Computed values

Crystal & Symmetry & Case & Theory & Remark & Result \\
\hline
Pt2HfSi2 & No. 139 & (1 0 0)-oriented surface, 7.9 Å thick & GGA-PBEsol & - & electronic DOS in a window of about ±0.2 eV centered on the Fermi energy 0.566 states/eV per atom \\
ZnHgCd2Te4 & No. 160 & substitutional lithium impurity at the mercury site (LiHg), 1-in-4 replacement & optB88-vdW & doubtful: it includes the strain energy of another functional's geometry & ΔE_sub -1.09 eV \\
In5AgLa & No. 123 & neutral indium vacancy (VIn) (11-fold site), 28-atom host supercell & HSE06 hybrid DFT & - & electronic DOS in a window of about ±0.4 eV centered on the Fermi energy 0.391 states/eV per atom \\
ordered GaTe0.5Se0.5 & No. 12 & - & MS0 & doubtful & conduction-band effective mass 0.31 m₀ \\
PtSn2Se6 & No. 162 & two-dimensional structure, 2 layers thick & HSE06 hybrid DFT & - & conduction band minimum below the vacuum level 4.51 eV \\
Zn2KCsAs2 & No. 164 & neutral arsenic self-interstitial (As_{i}), 24-atom host supercell & BLYP+D3(BJ) & - & calculated width of the largest electronic gap close to EF 0.469 eV; calculated HOMO-LUMO gap 0.000 eV \\
GeS2 & No. 122 & substitutional indium impurity at the germanium site (InGe), 1-in-16 replacement & B3PW91 & doubtful & net spin magnetic moment per cell 1 Bohr magnetons \\
Sr3SeTeS & No. 12 & - & HSE06 hybrid DFT & - & mean atomic volume 31.9 Å^3/atom \\
Au3Yb5 & No. 140 & neutral gold on the ytterbium site (AuYb) (4-fold site), 32-atom cell, Yb-rich growth conditions & GGA-PBEsol & - & defect formation energy 1.82 eV \\
Pb2SeTe & Pmn21 & (010) surface, 12.6 Å film & HSE06 hybrid DFT & doubtful: the cell's symmetry or starting geometry may have kept it from a lower structure & ionization potential 4.69 eV \\
ZrYBa2O6 & No. 12 & substitutional chlorine impurity at the oxygen site (ClO) (5-fold site), 1-in-18 replacement & GGA-PBEsol & - & ΔE_sub -0.24 eV \\
In2PdSc & No. 12 & (1 1 0)-oriented surface, 11.2 Å thick & HSE06 hybrid DFT & - & electronic DOS in a window of about ±0.2 eV centered on the Fermi energy 0.548 states/eV per atom \\
ZnHg2BeSeTe3 & No. 6 & - & GGA-PBEsol & - & formation energy -0.27 eV per atom \\
RhCo2Ni2Al5 & P4/mmm & - & MACE-MPA-0 (machine-learned potential) & - & formation energy -0.71 eV per atom \\
AlB2-type ThSi2 & - & - & r2SCAN meta-GGA & - & electronic DOS in a window of about ±0.2 eV centered on the Fermi energy 0.451 states/eV per atom; mean magnitude of the group velocity on the Fermi surface 6.699 10⁵ m/s \\
Co8N & Fm-3m & C substituting for N, 1 in 4 & r2SCAN meta-GGA & - & ΔE_sub 0.47 eV \\